Task: estimate the r²SCAN+rVV10 result for a B atom (in C6H19BHfN3O2; bonded to 2 O, and to O of the surface) of the adsorbed product of the step B-O-H* + Hf(NMe2)4 → B-O-Hf(NMe2)3* + HNMe2 (earlier: BCl3 binds at O-H and loses Cl as HCl, then H2O replaces the grafted group's Cl with OH, releasing HCl (twice)) on OH-terminated α-cristobalite SiO$_2$(101) bearing 4.9 single Si–OH groups per square nanometer (at a coverage of 0.61/nm²) (remark: the product may have lower forms).
Answer: minimum bond distance r$_{min}$(B–O) 1.35 Å, max. B-O bond distance 1.38 Å, interatomic distance of the B-O bond (adsorbate to substrate) 1.37 Å and Δz above the uppermost heavy atom of the adsorbate-free surface 0.6 Å